Q: What does DFT-r2SCAN give for the neutral carbon vacancy in rhombohedral B4C in R-3m (3a site (0, 0, 0), C-rich conditions)?
A: The unrelaxed formation energy is 1.73 eV and the change of net moment is 0.0 μB.